The (010) surface plane of barium tin sulfide Ba5SnS6 [C2/m, no. 12] (d_slab = 19.9 Å) was studied in DFT-r2SCAN, where its electron affinity equals 1.05 eV.